Simulation summary

When tetragonal InSrBa2 [#123] is calculated with PBEsol, the ΔHf is -0.24 eV atom⁻¹.
When monoclinic Al4S4TeSe [#8] (under biaxial strain of -3% in the (100) plane) is calculated with r²SCAN+D3(BJ), the cell length a is 21.23 Å, the b lattice parameter is 3.506 Å, the lattice constant c is 5.886 Å, the density is 3.360 g/cm³, the ⟨dNN⟩ is 2.288 Å and the min. S–1NN distance is 2.189 Å.
When Nb2Sn [Cmmm] is calculated with r²SCAN+rVV10, the ΔHf is -0.16 eV atom⁻¹.
When tetragonal Ni2Nb3 [#139] is calculated with r²SCAN+SOC, the mean atomic volume is 15.1 Å³ per atom.
When rhombohedral In5N2P2As [#160] (under biaxial strain of +2.4% in the (0001) plane, other dimensions fixed) is calculated with HSE06, the calculated bandgap energy is 0.00 eV.
We ran RPA@r²SCAN on rhombohedral HfSi5C6 [#146] and found that its ΔHf is -0.22 eV atom⁻¹.
When tetragonal Hg4MgS5 [#119] is calculated with r²SCAN+D3(BJ), the ΔHf is -0.55 eV atom⁻¹.
When Nb2AlN [P63/mmc] is calculated with PBEsol, the mean atomic volume is 13.7 Å³ per atom.